DFT results

Sr3Fe2O7 (I4/mmm), hydrogen replacing oxygen (H_O) (site 1 of 3), 1/28 substitution / r2SCAN meta-GGA / density of states within about 0.4 eV of the Fermi energy: 0.110 states/eV per atom / net spin magnetisation per cell: 32.56 μ_B / max. atomic spin moment m_s: 3.494 μ_B
FeCo2AlC (P2/m), molybdenum replacing iron (Mo_Fe), 1/6 substitution / DFT-LDA / density of states within about 0.4 eV of the Fermi energy: 1.009 states/eV per atom / spin polarization P close to the Fermi level: -18.11 % / net spin magnetisation per cell: 5.849 μ_B / max. atomic spin moment m_s: 0.490 μ_B
CuAgIn2Sb2S8 (Imm2) / r2SCAN meta-GGA / density of states within about 0.4 eV of the Fermi energy: 0.292 states/eV per atom / energy relative to the composition-weighted average of AgInSbS4 and CuInSbS4 in their Imma forms: 4.875 meV atom⁻¹
SrNi4Cu8 (C2/m) / DFT-LDA / density of states within about 0.4 eV of the Fermi energy: 0.610 states/eV per atom